Compound	Space group	Method	Result	measured
Ag3AsI6	C2/m, no. 12	r²SCAN+rVV10	net moment 0.00 μB per atom	-
ordered TiGe0.5Si1.5	Amm2, no. 38	r2SCAN meta-GGA	volume 14.7 Å³ per atom	-
Hf4Zr4N	P3m1, no. 156	r2SCAN meta-GGA	theoretical band gap 0.00 eV	-
LiTlTeO3	R3m	r²SCAN, static, by perturbation theory	powder's static d 10.43 pm/V; static d for like polarisations in the best direction 23.53 pm/V	-
Ti2GeC MAX phase	P63/mmc, no. 194	PBEsol, Reuss's bound at 300 K	Reuss bulk modulus at 300 K by PBEsol 161 GPa	bulk modulus = 211 GPa (298 K, compression)
Mg2PtO4	Imma	r2SCAN meta-GGA	volume 11.1 Å³ per atom	-
ZnGeO3	R-3c	a calculation of effective masses (r²SCAN on HSE06's structure, without spin-orbit coupling)	mean hole mass 2.48 mₑ; density-of-states mass of the electrons 0.25 mₑ; electron mass in the lightest direction 0.25 mₑ; electron mass in the heaviest direction 0.25 mₑ; electrons' distance to the next band at their edge 3.59 eV; density-of-states mass of the holes 4.40 mₑ	-
Hg2InNbF6	R-3m, no. 166	r²SCAN+rVV10	theoretical band gap 0.97 eV	-
Ta2NbS3Cl3	P3m1, no. 156	vdW-DF-cx	net moment 0.00 μB per atom	-
NbReO6	I4mm	a switching path	ideal switching field 5.5 MV/cm	-
Ni2P	P-62m	PBEsol, quasi-harmonic to first order	mean linear thermal expansion at 300 K by PBEsol 13.8 10⁻⁶/K; mean linear thermal expansion from 300 to 1000 K by PBEsol 14.9 10⁻⁶/K; mean Grüneisen parameter at 300 K by PBEsol 2.52; thermal pressure coefficient at 300 K by PBEsol 8.77 MPa/K	linear thermal expansion coefficient = 15.05 10⁻⁶/K (300 to 1073 K)
RbAlF4	Ima2	r2SCAN meta-GGA	energy of formation -3.65 eV per atom	-
Hf2TaTc2Ir	P4/mmm, no. 123	GGA-PBEsol	volume 16.4 Å³ per atom	-
beta-Mg2P2O7	C2/m	a calculation of effective masses (r²SCAN on HSE06's structure, without spin-orbit coupling)	mean hole mass 2.63 mₑ; density-of-states mass of the electrons 0.47 mₑ; electron mass in the lightest direction 0.46 mₑ; electron mass in the heaviest direction 0.51 mₑ; electrons' distance to the next band at their edge 3.46 eV; density-of-states mass of the holes 3.11 mₑ	-
beta-magnesium arsenide	-	a calculation of effective masses (r²SCAN on HSE06's structure, without spin-orbit coupling)	hole mass in the lightest direction 0.13 mₑ; hole mass in the heaviest direction 1.35 mₑ; holes' distance to the next band at their edge 0.54 eV; electrons' least distance to the next band, among the states near their edge 0.57 eV; holes' least distance to the next band, among the states near their edge 0.45 eV; distance from the electrons' edge to the other spin's 0.00 eV	-
Os2HfSn	Fm-3m, no. 225	GGA-PBE	mean electron mass 0.96 electron masses	-
BaCa2Au4Bi	Pmmm, no. 47	r2SCAN meta-GGA	density 9.49 g/cm³; cohesive energy 3.56 eV/atom; states at Fermi level 0.447 per eV per atom	-
Ti3PtN	I4/mcm, no. 140	GGA-PBE	net moment 0.00 μB per atom	-
Li4BeP2	R3m	HSE06 hybrid DFT	net moment 0.00 μB per atom	-
SrCaZr2O6	Pmc21	r2SCAN meta-GGA	electronic permittivity 4.26; lowest optical vibration at Γ 103 cm⁻¹; highest vibration at Γ, with the longitudinal shift 778 cm⁻¹; mean frequency of the polar vibrations 159 cm⁻¹	-
NbNiGa	Cmcm, no. 63	r2SCAN meta-GGA	largest atomic moment 0.43 μB; magnetisation 0.24 T; size of the spin polarisation at Fermi level 27 %; lead of parallel spins over the best other order 7 meV per magnetic atom	-
BaPbSn2O6	Imm2, no. 44	HSE06 hybrid DFT	theoretical least direct gap 2.91 eV; density 8.12 g/cm³; energy above competing phases 48 meV/atom	-
SrMg5Sb2As2	P-3m1	r²SCAN, without spin-orbit coupling, averaged at 300 K	mean hole mass 1.12 mₑ	-
CaSnF6	R-3, no. 148	r²SCAN+rVV10	energy of formation -3.35 eV per atom	-